Computed values

amorphous InGaZnO4 of low density (5.53 g/cm³), In atom (bonded to 5 O and 1 H; to 5 O without the defect; 2.02 Å from the defect) at interstitial H (charge -1; as H on metal; nearest metals In at 1.9 Å, In at 2.0 Å, Zn at 2.2 Å, Ga at 3.2 Å and Zn at 3.3 Å); DFT-r2SCAN (remark: such values missed their lab check, which had only other elements; a learned potential made the glass; usually not the lowest form at this charge); ¹¹⁵In quadrupolar coupling constant C_Q -166 MHz; electric-field-gradient (EFG) asymmetry η 0.53
In-Ga-Zn oxide (amorphous, 2:1:1 metal atomic ratio), In atom (bonded to 5 O; 2.70 Å from the defect) at an O vacancy (charge +2; the missing O was bonded to 2 In and 2 Zn; nearest metals Zn at 1.8 Å, Zn at 2.1 Å, In at 2.3 Å, In at 2.7 Å and Ga at 3.3 Å); DFT-r2SCAN (remark: such values missed their lab check, which had only other elements; a learned potential made the glass; includes a lasting rearrangement of the glass); ¹¹⁵In quadrupolar coupling constant C_Q -193 MHz; electric-field-gradient (EFG) asymmetry η 0.11